DFT results

AlPO4 (P6222) was studied in DD-RSH-CAM, where its theoretical Eg (direct) equals 10.80 eV.
InAlAsSb (Pmc21) was studied in DFT-HSE06, where its theoretical Eg (direct) equals 0.902 eV.
Measurements on unstrained Ga2S3 (Cc) find a band gap of 3.2 eV. α′-Ga₂S₃ (Cc) ([001]–[010] shear strain: +1.12%) was studied in DFT-r2SCAN, where its theoretical Eg (direct) equals 2.330 eV.
C₅H₅ClIAs (P2₁/m) (under 2 GPa) was studied in HSE06+D3(BJ), where its theoretical Eg (direct) equals 3.043 eV.
Within LC-ωPBE, Cu₂SiSe₃ (Cc) (+1.5% biaxial strain parallel to (100)) is found to have a theoretical Eg (direct) of 6.037 eV and a median energy of optical transitions of 10.47 eV.
Ge3Sn3Si2 (Cm) (+0.5% biaxial strain in the (001) plane) was studied in DFT-r2SCAN, where its theoretical Eg (direct) equals 0.405 eV.
SiP₂O₇ (P6₃/m) (+1% biaxial strain parallel to (0001)) was studied in WC, where its theoretical Eg (direct) equals 5.983 eV.
Al₃B₃N₃SbP₂ (P31m) (+1.5% biaxial strain parallel to (0001)) was studied in DFT-HSE06, where its theoretical Eg (direct) equals 1.250 eV, its median energy of optical transitions equals 6.690 eV, its total energy per atom referenced to zero strain equals 6.888 meV atom⁻¹ and its mean in-plane stress σ∥ (positive = tensile) equals 5.897 GPa.
Within DFT-HSE06, Sr2BiSbO4BrCl (Pm) is found to have a theoretical Eg (direct) of 4.777 eV.
In the lab, Ga2Se3 (α, sphalerite, F-43m) shows a smallest direct gap of 2.1 eV. Ga₂Se₃ (Pnma) was studied in rev-vdW-DF2, where its theoretical Eg (direct) equals 0.950 eV.
CuScTe2 (I-42d) was studied in DFT-HSE06, where its theoretical Eg (direct) equals 2.074 eV.
CsRbBa2P2 (P-4m2) was studied in DD-RSH-CAM, where its theoretical Eg (direct) equals 1.819 eV.
RbBrCl₂ (R3̄m) (+1% biaxial strain parallel to (0001)) was studied in DFT-r2SCAN, where its theoretical Eg (direct) equals 2.856 eV.
Within r²SCAN+D3(BJ), C₄H₈N₁₀O₈ (P1̄) (under 2 GPa) is found to have a theoretical Eg (direct) of 2.878 eV.
LiAgIn₂Se₄ (I4̄) was studied in DFT (LDA), where its theoretical Eg (direct) equals 0.676 eV.
Within mBEEF, AuBiTe (C2/c) is found to have a theoretical Eg (direct) of 0.586 eV.
MgY₂Se₄ (I4̄) was studied in DFT-HSE06, where its theoretical Eg (direct) equals 3.480 eV, its G_VRH equals 4.50 GPa, its Hill Young's modulus EH equals 12.54 GPa, its elastic modulus C11 equals 20.52 GPa, its elastic modulus C12 equals 19.48 GPa and its elastic modulus C13 equals 16.98 GPa.
Within HISS+SOC, PtIn₂GeO₆ (R3) (uniaxially strained by +1.2% along [0001]) (remark: doubtful: the cell isn't fully relaxed) is found to have a theoretical Eg (direct) of 1.248 eV and a uniaxial stress σ (positive in tension) of 7.644 GPa.
scheelite-type SrMoO4 (I41/a) (at 12 GPa) was studied in DFT-HSE06, where its theoretical Eg (direct) equals 5.364 eV.
MgCd4Zn3S8 (P3m1) (-1.6% uniaxial strain along [0001]) was studied in DFT-HSE06, where its theoretical Eg (direct) equals 2.458 eV.
Within HSE06+D3, C5H8Te3 (C2/c) is found to have a theoretical Eg (direct) of 1.654 eV and an orientationally averaged effective hole mass (harmonic average) of 1.543 m_e.
Sn₂GeS₆ (R3̄) (under 4 GPa) was studied in r²SCAN+rVV10, where its theoretical Eg (direct) equals 1.541 eV.
In the lab, Sr3Al2O6 (Pa-3) shows a band gap of 6.3 eV. Within DFT-HSE06, Sr₃Al₂O₆ (R3̄c) is found to have a theoretical Eg (direct) of 4.241 eV.
GaCl₃ (P1̄) (under 8 GPa) was studied in DFT-PBEsol, where its theoretical Eg (direct) equals 3.172 eV.
C6H10N22O4 (P-1) was studied in HSE12s, where its theoretical Eg (direct) equals 4.073 eV.
C₂H₄N₂Se₂ (P2₁/c) was studied in DD-RSH-CAM+SOC, where its theoretical Eg (direct) equals 3.737 eV.
Within DFT (LDA), HfSn₃SSe₇ (P3m1) is found to have a theoretical Eg (direct) of 0.797 eV.
When Bi2S3 (Pnma) is measured, the smallest direct gap is 1.7 eV (electrodeposited film). stibnite-type Bi₂S₃ (under 6 GPa) was studied in r²SCAN+D3(BJ), where its theoretical Eg (direct) equals 1.319 eV.
Y₂Zr₂O₇ (C2/m) was studied in SCAN0, where its theoretical Eg (direct) equals 6.974 eV.
C₉H₅N (P1̄) (+1.5% biaxial strain parallel to (001)) was studied in r²SCANh, where its theoretical Eg (direct) equals 3.773 eV.
Mg2Cd3SeSTe3 (C2221) was studied in TPSSh, where its theoretical Eg (direct) equals 1.951 eV.
Ca₄SbAsBr₂ (I4̄m2) was studied in DFT (LDA), where its theoretical Eg (direct) equals 1.065 eV.